First-principles data

| Compound | Space group | Theory | Result |
|---|---|---|---|
| Sr$_{8}$Si$_{3}$GeO$_{16}$ | P1 | SevenNet-0+D3(BJ) (machine-learned potential) | incompressibility 86 GPa |
| PbBrI | R-3m | DD-RSH-CAM | computed largest energy gap near the Fermi level 3.349 eV; computed HOMO-LUMO energy gap ΔE$_{HL}$ 3.349 eV |